Calculated properties

Cd4Zn4SeO7 in Cm, intermediate defect pair by DFT-r2SCAN -> pair interaction energy (negative = attractive) -0.910 eV
Ta12MoW5 in P-1, close pair by DFT-HSE06 (remark: doubtful: it includes the strain energy of another functional's geometry) -> pair interaction energy (negative = attractive) 0.003 eV
Ca7Mg2SN5 in P1, small pair separation by PBEsol+D3(BJ) (remark: doubtful: it includes the strain energy of another functional's geometry) -> pair interaction energy (negative = attractive) 0.343 eV
Fe8Al7Pt in Fd-3m, widely separated impurity pair by MACE-MPA-0 (machine-learned potential) (remark: doubtful: the cells may differ in a second way, such as a distortion that only some of them made, so their differences needn't come from the stated change) -> pair interaction energy (negative = attractive) -0.001 eV
Pt4In7Fe in Immm, small pair separation by TM (remark: doubtful: it includes the strain energy of another functional's geometry) -> pair interaction energy (negative = attractive) -0.088 eV
Be6Nb8V in Pm, widely separated impurity pair by DFT-HSE06 (remark: doubtful: it includes the strain energy of another functional's geometry) -> pair interaction energy (negative = attractive) 0.280 eV
In6Se7S in R-3m, intermediate defect pair by BEEF-vdW (remark: doubtful: it includes the strain energy of another functional's geometry) -> pair interaction energy (negative = attractive) -0.020 eV
Y2Pd6PS7 in Cm, small pair separation by DFT-PBEsol (remark: doubtful) -> pair interaction energy (negative = attractive) -0.034 eV
AlCo7Si8 in P1, widely separated impurity pair by DFT-PBEsol -> pair interaction energy (negative = attractive) 0.372 eV
Au3Cu12Zn10Ag2 in C2/m, small pair separation by CHGNet 0.3.0 (machine-learned potential) -> pair interaction energy (negative = attractive) 0.094 eV
Zn25Cd2 in C2/m, small pair separation by DFT-HSE06 (remark: doubtful: it includes the strain energy of another functional's geometry) -> pair interaction energy (negative = attractive) 0.031 eV
Ba2Sr2Ge2AsSe7 in P1, widely separated impurity pair by DFT-HSE06 (remark: doubtful: the reference from which the result counts may be unsound) -> pair interaction energy (negative = attractive) -0.368 eV
Pb4Sn4Se2SbTe5 in Cm, close pair by DFT-HSE06 (remark: doubtful: it includes the strain energy of another functional's geometry) -> pair interaction energy (negative = attractive) -0.090 eV
K4Sc2In2PO7 in Cm, small pair separation by MACE-MPA-0 (machine-learned potential) -> pair interaction energy (negative = attractive) -1.347 eV
Zn8AgSe9 in R3m, widely separated impurity pair by optB88-vdW (remark: doubtful: it includes the strain energy of another functional's geometry) -> pair interaction energy (negative = attractive) -0.108 eV
Bi6As2SbS11 in P1, small pair separation by DFT-r2SCAN (remark: doubtful: it includes the strain energy of another functional's geometry) -> pair interaction energy (negative = attractive) -2.275 eV
Ag5SnP2Se8 in P1, small pair separation by DFT-PBEsol (remark: doubtful: the reference from which the result counts may be unsound) -> pair interaction energy (negative = attractive) -0.002 eV
Ti3Sn6S6P2Se10 in Cm, intermediate defect pair by r2SCAN+D3(BJ) (remark: doubtful: it includes the strain energy of another functional's geometry) -> pair interaction energy (negative = attractive) -0.173 eV
In7HgP4As4 in P1, far pair by MACE-MPA-0+D3(BJ) (machine-learned potential) (remark: doubtful: the cell, or its vacuum, may be too small for this result) -> pair interaction energy (negative = attractive) 0.183 eV
VIn15 in Immm, small pair separation by N12 (remark: doubtful: it includes the strain energy of another functional's geometry) -> pair interaction energy (negative = attractive) -0.502 eV
ZrMo3S7Cl in P1, small pair separation by optB88-vdW (remark: doubtful: it includes the strain energy of another functional's geometry) -> pair interaction energy (negative = attractive) 0.389 eV
Y4IrSi7 in Cmcm, widely separated impurity pair by OFR2 (remark: doubtful: it includes the strain energy of another functional's geometry) -> pair interaction energy (negative = attractive) 0.781 eV
Ir14PtAl3 in Pm, widely separated impurity pair by r2SCAN+SOC (remark: doubtful: it includes the strain energy of another functional's geometry) -> pair interaction energy (negative = attractive) 0.098 eV
Hf5CdSi4 in P1, small pair separation by DFT (LDA) (remark: doubtful: it includes the strain energy of another functional's geometry) -> pair interaction energy (negative = attractive) 1.595 eV